DFT results

aqueous species Co(C2H3O3)(H2O)4⁺, octahedral, quartet, ligand bound by 1 alcohol OH and 1 carboxyl O, protonated at coordinated alcohol O; ligand, in any protonation state: glycolate | ωB97M-V/SMD//B3LYP-D4 with no outer waters | highest occupied molecular orbital (HOMO) energy: -10.045 eV | LUMO energy (may be a diffuse state): 0.457 eV | gas-to-solution transfer energy (continuum solvent model): -435.4 kJ mol⁻¹ | total dipole moment (COM origin): 19.78 D